Simulation summary

harmonic transition-state theory on r²SCAN+rVV10//rev-vdW-DF2 run on reaction RuO(cymene)* → RuO* + cymene* on Ru(10-15), cymene: p-cymene (remark: the same calculation in rev-vdW-DF2 missed its lab check on barriers; a bond is so stretched that an adsorbate may be little more than its pieces) finished: log10 k_f(400 °C) in s⁻¹ = 10.8
harmonic transition-state theory on rev-vdW-DF2 run on reaction Mo(CH2CHCH2)Cp(CO)2* → Mo(CH2CHCH2)Cp(CO)* + CO* on Mo(321) precovered with 10.8 H per nm², surface cell area 1.67 nm² (remark: this method missed its lab check on clean surfaces' barriers; an adsorbate's ring lies on the surface, and has nearly left its metal; the saddle has no imaginary mode on a rigid slab; may be too fast, as any rise to the separated fragments isn't counted) finished: log10 k_f(200 °C) in s⁻¹ = 9.2, log10 k_f(300 °C) in s⁻¹ = 10.0, log10 k_f(400 °C) in s⁻¹ = 10.6
harmonic transition-state theory on optB88-vdW//rev-vdW-DF2 run on the reaction Ir(hfac)(CO)2* → Ir(hfac)(CO)* + CO* on Ir(111) precovered with 15.5 Zn per nm², 1.61 nm² cell, hfac: hexafluoroacetylacetonate (remark: the same calculation in rev-vdW-DF2 missed its lab check on clean surfaces' barriers; may be too fast, as any rise to the separated fragments isn't counted) finished: log10 k_f(200 °C) in s⁻¹ = -0.5, log10 k_f(300 °C) in s⁻¹ = 1.9, log10 k_f(400 °C) in s⁻¹ = 3.5, log10 of the reaction probability per incident gas molecule at 300 °C = -5.0
harmonic transition-state theory on rev-vdW-DF2 run on RuAl(100) surface reaction RuCl₂(CO)₃* → RuCl(CO)₃* + Cl* (Al-terminated slab, 14.9 at./nm² of preadsorbed Al), surface cell area 1.07 nm² (remark: this method missed its lab check on clean surfaces' barriers; it may split as it lands; the layer is metastable; a lower path, on which other bonds change too, may exist; may be too fast, as any rise to the separated fragments isn't counted) finished: log10 k_f(200 °C) in s⁻¹ = 5.3, log10 k_f(300 °C) in s⁻¹ = 6.6, log10 k_f(400 °C) in s⁻¹ = 7.5
harmonic transition-state theory on rev-vdW-DF2 run on reaction Rh(EtCp)(cod)* → Rh(cyclo[CH2CH2CHCHCH2CHCHCH])(EtCp)* + H* on Rh(211) precovered with 7.9 O per nm², 1.78 nm² cell, cod: 1,5-cyclooctadiene (remark: this method missed its lab check on clean surfaces' barriers; the layer rearranges into a higher form than its reference, and a lower one may exist; may be too fast, as any rise to the separated fragments isn't counted) finished: log10 k_f(200 °C) in s⁻¹ = 1.5, log10 k_f(300 °C) in s⁻¹ = 3.3, log10 k_f(400 °C) in s⁻¹ = 4.6, log10 of the reactive sticking probability at 300 °C, assuming no blocking by the layer = -1.9
harmonic transition-state theory on optB88-vdW//rev-vdW-DF2 run on reaction Al(CH3CH(CH2)CH3)(dmap)* → Al(CH3CH(CH2)CH3)* + dmap* on Al-terminated NiAl(100), dmap: 1-dimethylamino-2-propoxide (remark: the same calculation in rev-vdW-DF2 missed its lab check on barriers; DFT didn't follow the whole path) finished: log10 k_f(200 °C) in s⁻¹ = 5.1, log10 k_f(300 °C) in s⁻¹ = 6.5, log10 k_f(400 °C) in s⁻¹ = 7.5, log10 of the backward rate constant in site⁻¹ s⁻¹ at 300 °C and unit coverages = 3.7
harmonic transition-state theory on optB88-vdW//rev-vdW-DF2 run on reaction Ni(CH2CHCH2)* → Ni* + CH2CHCH2* on Ni/Si-terminated NiSi(010) (axes b < a < c) (remark: the same calculation in rev-vdW-DF2 missed its lab check on barriers; only an estimate, as no saddle converged) finished: log10 k_f(200 °C) in s⁻¹ = 6.0, log10 k_f(300 °C) in s⁻¹ = 7.3, log10 k_f(400 °C) in s⁻¹ = 8.2, log10 of the backward rate constant in site⁻¹ s⁻¹ at 300 °C and unit coverages = 7.8